optB88-vdW run on VReS4, sheet, +4.5% uniaxial strain along a shortest lattice vector, other dimensions held finished: E_vac − E_VBM = 5.58 eV